DFT results

Within r2SCAN+rVV10, Cd4TeSe2S (space group I-42m, #121) is found to have a theoretical band-gap energy of 1.08 eV.
Within a learned potential, on slabs that it relaxed and DFT didn't, In4CdSb4S (space group R3m, #160) is found to have an area-weighted surface energy of the Wulff shape (MLIP-relaxed slabs, no DFT relaxation) of 0.56 J/m2, a Wulff area fraction of the main facet family from slabs relaxed with a machine-learning potential but not with DFT of 51 %, a flatness of the equilibrium crystal shape from slabs relaxed with a machine-learning potential rather than DFT of 1, an elongation of the equilibrium crystal shape from slabs relaxed with a machine-learned potential rather than DFT of 1.06 and a Wulff shape sphericity (MLIP-relaxed slabs, no DFT relaxation) of 0.912.
Within r2SCANh, Al2AsP (space group P-4m2) is found to have an average volume per atom of 21.6 Å3/atom.
SrO2 (strontium dioxide) (space group I4/mmm, #139) was studied in r2SCAN+rVV10, where its formation energy equals -2.16 eV/atom. Experimentally, it has a formation enthalpy of -641.42 kJ/mol (298 K).
RhO2 (space group P42/mnm) was studied in DFT-PBEsol, where its bulk modulus B equals 268 GPa.
Within the study of adsorption in HSE06 (starting from r2SCAN's structures), the InSc2N(0001) surface (space group P63/mmc, #194) is found to have an E_ads of CO (HSE06) of -2.75 eV.
Within DFT-r2SCAN, a neutral Pd vacancy (V(Pd)) in PdMoSi (space group Pnma, #62) is found to have a change in net spin moment caused by a single vacancy of 0.02 Bohr magnetons.
Within DD-r2SCANH with spin-orbit coupling, PbZrO3 (lead(II) zirconate) (space group Amm2, #38) is found to have a theoretical band-gap energy of 3.95 eV.
Cr3Mg2DyS8 (space group R-3m, #166) was studied in r2SCAN+rVV10, where its density equals 3.70 g/cm^3 and its formation energy ΔEcp relative to the most competing phases equals 59 meV/atom.
Tc2WTi (space group Fm-3m, #225) was studied in MS2, where its formation energy equals -0.46 eV/atom.
Ga2AuZr (space group P4/mmm, #123) was studied in DFT-r2SCAN, where its theoretical band-gap energy equals 0.00 eV.
Within DFT-r2SCAN, La4O4Se3 (space group Amm2) is found to have an energy of the next band above the CBM at the same k-point, relative to the CBM of 1.47 eV, a smallest energy separation to the next band among states near the valence band maximum of 0.10 eV, a hole effective mass in the lightest direction of 0.13 mₑ, a maximum eigenvalue of the hole effective-mass tensor of 24.21 mₑ, an absolute VBM offset between spin channels of 0.00 eV and an energy separation between the highest and second-highest valence bands at the VBM k-point of 0.96 eV.
Within DFT-r2SCAN, AlAgPr (space group Pnma, #62) is found to have a density of 6.57 g/cm^3, a formation energy ΔEcp relative to the most competing phases of 33 meV/atom and a D(EF) of 0.85 per eV per atom.
MoZrN2 (space group R-3m, #166) was studied in DFT-r2SCAN, where its formation energy equals -1.07 eV/atom.
orthorhombic CaZrO3 (space group Pnma) was studied in DFT-r2SCAN, where its density equals 4.62 g/cm^3, its formation energy ΔEcp relative to the most competing phases equals -20 meV/atom and its atomization energy per atom equals 6.85 eV/atom. Experimentally, CaZrO3 (Pnma) has a density of 4.621 g/cm³ (perovskite type, X-ray cell volume).
the VBiSr2O6(130) surface (space group Cmc21, #36) was studied in DFT-r2SCAN, where its valence band maximum below the vacuum level equals 4.79 eV.
Within r2SCAN+rVV10, the Ga3Cu2Y(20-21) surface (space group P6/mmm, #191) is found to have a surface formation energy of 1.34 J/m2.
Within DFT-r2SCAN, CuNi2O4 (space group Fd-3m) is found to have a net magnetic moment μ of 0.14 μB/atom.
CdAg2SiS4 (space group Pc, #7) was studied in r2SCAN+rVV10, where its formation energy equals -0.57 eV/atom.
MgIn2GeN4 (space group Pc) was studied in HSE06+D3, where its formation energy equals -0.37 eV/atom.
ScSbS3 (space group Pnma) was studied in DFT-HSE06, where its theoretical band-gap energy equals 2.17 eV.
GeAs2 (germanium diarsenide) (space group Pbam, #55) was studied in vdW-DF-cx, where its formation energy equals -0.03 eV/atom.
normal spinel magnesium orthostannate was studied in DFT-HSE06, where its HSE06 Fermi surface complexity factor for electrons equals 1, its effective mass m* of electrons along the axis of smallest mass from the HSE06 hybrid functional equals 0.33 mₑ, its HSE06 electron effective mass along the heaviest direction equals 0.33 mₑ, its HSE06 minimum direct CB1–CB2 splitting near the CBM equals 2.22 eV, its assured electron complexity factor (HSE06) equals 1 and its assured DOS mass md* for electrons from HSE06 equals 0.32 mₑ.
Within band alignment in G0W0 (on r2SCAN's bands), the AlZnSbTe(11-20) surface (space group R3m, #160) is found to have a G0W0 ionization potential of the most stable surface of 5.85 eV and an electron affinity from one-shot GW of 3.57 eV.